C8H8CaO8 [P-1] | r2SCAN+rVV10 | volume per atom 9 A^3/atom